- GaNi on a-ZrO2: r2SCAN (remark: a learned potential made the glass) work function of the metal surface exposed by separating the interface 4.37 eV, unrelaxed work of separation 0.976 J m⁻²
- orthorhombic CaPtO3(010) with an orthorhombic LaRh(001) overlayer: r2SCAN+rVV10 smallest cross-interface atomic separation 2.15 Å, interfacial dipole shift -4.01 eV
- Pmmn RuB2(100) on Fd-3m C(111): r2SCAN+rVV10 smallest cross-interface atomic separation 1.62 Å
- orthorhombic Bi2GeO5(110) with a cubic ScPt3(110) overlayer: r2SCAN+rVV10 smallest cross-interface atomic separation 2.06 Å, interfacial dipole shift 0.375 eV
- hexagonal YCuO2(11-22) with a rhombohedral LaCuO2(01-12) overlayer, fit 2: r2SCAN+rVV10 work per unit area to separate the interface into two free surfaces 1.22 J m⁻², smallest cross-interface atomic separation 2.18 Å, interfacial dipole shift -1.20 eV
- Sn3Ni8Mn5 [R-3m]: r2SCAN net spin moment 1.43 μB per atom
- monoclinic YTaO4(001) with a tetragonal Ir3Si(001) overlayer: r2SCAN+rVV10 (remark: this method failed a lab check: work of separation) work per unit area to separate the interface into two free surfaces 1.66 J m⁻²
- cubic BaTe(100) with a tetragonal NdSF(001) overlayer: r2SCAN+rVV10 work per unit area to separate the interface into two free surfaces 0.358 J m⁻², smallest cross-interface atomic separation 3.22 Å, interfacial dipole shift 0.451 eV
- Tb/BP(110) interface: r2SCAN γ_int -1.53 J m⁻²
- Im-3m Ir3Ge7(110) on P-4m2 InGaAs2(100) [zincblende (110)]: r2SCAN+rVV10 with HSE06 band edges (remark: this method failed a lab check: a barrier's change between two metals on one substrate) electron barrier height 0.404 eV, hole barrier height 0.155 eV
- Pm-3m AuZn(111) on P63/mmc BaAgP(0001): r2SCAN+rVV10 smallest cross-interface atomic separation 3.41 Å, interfacial dipole shift 2.87 eV
- MgWO4(010) with an Ir(111) overlayer: r2SCAN+rVV10 interfacial distance 2.23 Å
- Ru in Ag at 650 K: r2SCAN intergranular segregation free energy -0.053 eV, segregation energy at the most favorable site -0.045 eV, solute relaxation volume -2.79 Å³
- trigonal ZrSe2(0001) with a hexagonal TaSi2(10-10) overlayer: r2SCAN+rVV10 (remark: this method failed a lab check: work of separation) work per unit area to separate the interface into two free surfaces 1.20 J m⁻²
- cubic Xe(111) with a rhombohedral Bi2Te2Se(0001) overlayer: r2SCAN+rVV10 work per unit area to separate the interface into two free surfaces 0.162 J m⁻², smallest cross-interface atomic separation 4.35 Å, interfacial dipole shift 0.128 eV
- Ti(11-20)/monolayer HfS2 contact: r2SCAN+rVV10 (remark: the sheet didn't stay whole) unrelaxed work of separation W_sep 3.60 J m⁻², interlayer distance 1.38 Å, work function Φ of the contact 3.26 eV, E_vac(with sheet) − E_vac(without sheet) 1.82 eV
- cubic Rb2Te(110) on cubic Si(100), fit 4: r2SCAN+rVV10 with HSE06 band edges VBO (Rb2Te − Si) -1.20 eV, CBO (Rb2Te − Si) 0.208 eV
- AlCuTe2 [I-42d]: an optimally tuned hybrid (PBE-based) tuned amount of Fock exchange in the short range 25.9 %, second central moment of the Wannier function used in the tuning procedure 5.15 Å²
- Cu(001) on LaAlO3(11−20) (rhombohedral perovskite structure): r2SCAN+rVV10 interfacial distance 1.76 Å
- P63mc ZnO(11-20) on R-3 CaPtF6(01-12): r2SCAN+rVV10 with HSE06 band edges VBO (ZnO − CaPtF6) 1.71 eV, CBO (ZnO − CaPtF6) -0.413 eV
- tetragonal InGaAs2(001) [zincblende (100)] with a tetragonal Mo2N(001) overlayer: r2SCAN+rVV10 smallest cross-interface atomic separation 2.69 Å, interfacial dipole shift -0.417 eV
- P-421c Pd4S(110) on P63/mmc Ru(0001): r2SCAN+rVV10 work per unit area to separate the interface into two free surfaces 4.24 J m⁻², smallest cross-interface atomic separation 2.67 Å, work function of Pd4S minus that of Ru -0.448 eV
- tetragonal CuGaS2(101) with a cubic NdN(100) overlayer, fit 2: r2SCAN+rVV10 work per unit area to separate the interface into two free surfaces 1.05 J m⁻², smallest cross-interface atomic separation 1.88 Å, interfacial dipole shift -1.48 eV
- hexagonal Si3N4(10-10) with a TiSi2(111) (Fddd) overlayer: r2SCAN+rVV10 smallest cross-interface atomic separation 1.80 Å, interfacial dipole shift -0.601 eV